Simulation summary

We ran r²SCAN + SOC on CsGdS2 in R-3m, No. 166 and found that its magnetic anisotropy constant is 0.041 MJ/m³ and its magnetic anisotropy energy is 0.030 meV per magnetic atom.